First-principles data

Compound, Space group, Functional, Result
CuCa2Si2, "C2/m, no. 12", r²SCAN, ħω_p 3.15 eV; Fermi-surface rms average of vF 5.00 ×10⁵ m/s; ρ·λ 25.3 ×10⁻¹⁶ Ω m²; smallest principal plasma frequency 2.13 eV; maximum plasma energy ħω_p 3.89 eV; electrical resistivity times electron mean free path (ρ·λ) for transport along the best axis 17.2 ×10⁻¹⁶ Ω m²
Ag3Ca5, "I4/mcm, no. 140", r²SCAN, interband part of Im ε(ω) at a photon energy of 3 eV 2.4; interband part of Im ε(ω) at a photon energy of 5 eV 2.9
Mo4Nb5Ta2, "C2/m, no. 12", r²SCAN, elastic tensor component C46 13.3 GPa
RaTlIO6, "P312, no. 149", r²SCAN, 2p orbital population per O atom (occupied states) 5.0; barycentre of the filled part of the O 2p band referenced to the valence band edge Ev -2.14 eV
AgBIF4, "C2/m, no. 12", r2SCAN+rVV10, ⟨V_Bader⟩(Ag) 18.7 Å3; ⟨V_Bader⟩(B) 1.0 Å3; ⟨V_Bader⟩(I) 36.7 Å3; ⟨V_Bader⟩(F) 14.3 Å3
Ir2Co3, "C2/m, no. 12", r²SCAN, net magnetization 1.41 Bohr magnetons per atom
CuAgBr2, "Cm, no. 8", r2SCAN+rVV10, nearest-neighbour bond length d(Cu–Br) 2.33 angstrom; nearest-neighbour bond length d(Ag–Br) 2.70 angstrom
RhNi2Mn, "I-4m2, no. 119", r²SCAN, interband part of Im ε(ω) at a photon energy of 3 eV 17; interband part of Im ε(ω) at a photon energy of 5 eV 5.8
InMnIBr2, "P21/m, no. 11", r2SCAN+U+rVV10, heat of formation -0.86 eV/atom
Ir5WV2, "Pbam, no. 55", r²SCAN, small-sphere absorption in water over the 400–700 nm range 7.8 μm²/μm³; small-sphere absorption in water over the 700–1350 nm range 2.6 μm²/μm³
SnIrSc2, "P4/mmm, no. 123", r²SCAN, "mean ε2 over 800–2500 nm (interband only, no Drude term) 28"
YLaSeS, "R3m, no. 160", r²SCAN, ħω_p 3.62 eV; Fermi-surface rms average of vF 5.60 ×10⁵ m/s; ρ·λ 23.1 ×10⁻¹⁶ Ω m²; smallest principal plasma frequency 2.42 eV; maximum plasma energy ħω_p 4.09 eV; electrical resistivity times electron mean free path (ρ·λ) for transport along the best axis 18.7 ×10⁻¹⁶ Ω m²
La2Ge3Si, Pmm2, r²SCAN, atomic volume 23.6 Å³/atom
C14H12N2O6Zn, "C2/c, no. 15", r2SCAN+rVV10, atomic volume 9.2 Å³/atom
LuBi2O4Br, P4/mmm, HSE06, calculated lowest direct bandgap 2.83 eV; calculated band gap in the presence of spin-orbit coupling 2.15 eV; calculated lowest direct bandgap including spin-orbit interaction 2.61 eV
Bi5O7Br, "Cmce, no. 64", r2SCAN+rVV10 shifted to the HSE06 gap, long-wavelength refractive index 2.26; electronic part of the relative permittivity (εel) 5.09; n(589 nm) 2.34; long-wavelength refractive-index anisotropy 0.029; optical anisotropy Δn (589 nm) 0.033; Vd 20